First-principles data

## Ba2AlMoO6 (space group C2/m)
r²SCAN+U results
computed band-gap energy: 1.26 eV

## Ba3In (space group P63/mmc)
r2SCAN results
ρλ along the worst axis: 91.4 ×10⁻¹⁶ Ω m²
current spin polarization: 23 %

## GaCuMg (space group P-62m)
r2SCAN results
mean Bader atomic volume of magnesium: 5.8 Å³
mean Bader atomic volume of copper: 19.6 Å³
mean Bader atomic volume of gallium: 20.7 Å³

## KAgCO3 (potassium silver carbonate) (space group Ibca)
r2SCAN results
C–O nearest-neighbor distance: 1.27 Å
Ag–O nearest-neighbor distance: 2.09 Å
K–O nearest-neighbor distance: 2.68 Å

## TiInCoS3 (space group P21/m)
r2SCAN results
distance to the convex hull: 73 meV per atom
cohesion energy: 4.39 eV atom⁻¹
D_calc: 4.29 g/cm³

## PdSbF6 (space group Fm-3m)
r2SCAN results
enthalpy of formation: -2.02 eV atom⁻¹

## Al2GaMn (space group I4/mmm)
r2SCAN results
bulk elastic modulus: 86 GPa

## CdSrRbCl5 (space group C2/c)
r²SCAN + SOC results
spin splitting of the valence band: 0.00 meV
VB spin-splitting coefficient α: 0.00 eV Å
CB spin splitting: 0.00 meV
SOC-induced spin-splitting parameter α (conduction band): 0.00 eV Å

## ZnCo4V3 (space group P4/mmm)
r2SCAN results
average QTAIM charge of V: 0.98 e
average QTAIM charge of Co: -0.73 e
average QTAIM charge of Zn: 0.00 e

## Pt5Tl2S6 (space group P21/c)
r2SCAN results
average QTAIM charge of Tl: 0.61 e
average QTAIM charge of Pt: 0.21 e
average QTAIM charge of S: -0.38 e

## L11 NiCu (space group R-3m)
r2SCAN results
V/N: 10.9 Å³ per atom

## C2H5O5P (space group P212121)
r²SCAN+rVV10 results
mean Bader atomic volume of carbon: 7.8 Å³
mean Bader atomic volume of hydrogen: 2.9 Å³
mean Bader atomic volume of phosphorus: 3.4 Å³
mean Bader atomic volume of oxygen: 16.1 Å³